First-principles data

CsLiO2Cl [Cm]
functional: hybrid DFT (HSE06)
atomic volume: 24 Å³/atom

RbLiZnO2 [I-4m2]
functional: DFT (PBEsol)
ΔE_f: -1.6 eV/atom

SrAuZnGa [R3m]
functional: DFT (PBEsol)
compression modulus: 55 GPa

K2ZnO2 [I4/mmm]
functional: DFT (LDA)
elastic stiffness coefficient c13: 36.20 GPa
elastic stiffness coefficient c33: 133.6 GPa
elastic stiffness coefficient c44: 8.32 GPa
VRH Poisson's ratio: 0.349
v_L (polycrystal): 4.720 km s⁻¹
shear sound speed (polycrystalline): 2.272 km s⁻¹

MgCdPbSiPAs3 [P1]
functional: DFT (r2SCAN)
hole effective mass (harmonic mean over directions): 0.148 m_e
max. Γ phonon freq. (computed cell): 435.6 1/cm
enthalpy of mixing ΔH_mix from the P1 end members Mg2PbSiPAs3 and Cd2PbSiPAs3: 0.865 meV/atom

PtPdSe4 [C2/m]
functional: vdW-DF-cx
theoretical energy band gap: 0.0 eV

Si3CGe2 [I-4m2], -3.6% strain applied along the [110] axis
functional: DFT (LDA)
atomic volume: 16 Å³/atom

CoV [P4/mmm]
functional: AM05
electronic DOS in a window of about ±0.4 eV centered on the Fermi energy: 1.212 states/eV per atom

Hf2ZrSe2Te4 [P3m1], -0.8% strain applied along the [11-20] axis
functional: HSE06+D3(BJ)
electronic DOS in a window of about ±0.2 eV centered on the Fermi energy: 0.140 states/eV per atom
strain energy per atom: 0.542 meV/atom
σ_uniaxial (tensile > 0): -0.653 GPa

Hg2Mn3S2Te3 [R3m]
functional: DFT (r2SCAN)
remark: not the ground state
D_calc: 5.735 g/cm³
mean nearest-neighbour (NN) spacing: 2.594 angstrom
lattice parameter a: 4.361 angstrom
length of lattice vector c: 53.42 angstrom
mean first-shell distance at the Mn site: 2.635 angstrom

SrCaAg2Zn2Si4 [C222]
functional: DFT (PBEsol)
compression modulus: 82 GPa

Co3IrSb4TeSe3 [R3]
functional: hybrid DFT (HSE06)
max. Γ phonon freq. (computed cell): 292.5 1/cm
enthalpy of mixing ΔH_mix from the R3 end members Ir4Sb4TeSe3 and Co4Sb4TeSe3: -0.212 meV/atom